DFT results

Within PET-OMat-S (machine-learned potential), Ti2CuAl (P4/mmm) is found to have a bulk modulus of 116 GPa.